DFT results

Within DD-PBE0 on HSE06 geometries, a substitutional Zr impurity at the Al site neighboring a substitutional B impurity at the Al site in aluminum nitride (charge q = -1, electron spin 1, symmetry ≈ Cs) (remark: sensitive to the k-mesh) is found to have a total aluminum spin population of 0.53 electrons, a total boron spin population of 0.02 electrons, a total nitrogen spin population of 0.48 electrons and a total zirconium spin population of 0.97 electrons. Ga on Al's site next to a vacancy of Al in alpha-Al2O3 (R-3c) (charge -2, spin 1/2, about C1 symmetry) was studied in PBEsol on HSE06 geometries, where its total aluminum spin population equals -0.01 electrons, its total gallium spin population equals 0.00 electrons and its total oxygen spin population equals 1.01 electrons.